Calculations on Co2GaAl in P4/mmm with DFT (r2SCAN) yield a C_abs/V of a small sphere in water (400–700 nm) of 18 μm²/μm³ and a C_abs/V of a small sphere in water (700–1350 nm) of 5.7 μm²/μm³.
Calculations on monoclinic Ag₇Al₃ in C2/m with DFT (r2SCAN) yield a C_abs/V of a small sphere in water (400–700 nm) of 18 μm²/μm³ and a C_abs/V of a small sphere in water (700–1350 nm) of 3.0 μm²/μm³.
Calculations on orthorhombic TaNiIr in Cmcm with DFT (r2SCAN) yield a C_abs/V of a small sphere in water (400–700 nm) of 12 μm²/μm³ and a C_abs/V of a small sphere in water (700–1350 nm) of 4.7 μm²/μm³.
Calculations on Y6SnP3S2 in C2/m with DFT (r2SCAN) yield a C_abs/V of a small sphere in water (400–700 nm) of 13 μm²/μm³ and a C_abs/V of a small sphere in water (700–1350 nm) of 11 μm²/μm³.